Task: estimate the r2SCAN meta-GGA result for an O vacancy near the interface of amorphous HfO2 on amorphous In2O3 (5.4 Å into the amorphous HfO2 from interface 1) (remark: one site in one model; one charge is only metastable; a nearby site is lower; a lower state of another sort isn't counted; a lower structure may be missing; the same calculation in HSE06 missed its lab check).
Answer: (+2/+1) charge transition level above the VBM of amorphous In2O3 2.97 eV and (+2/0) charge transition level above the VBM of amorphous In2O3 2.63 eV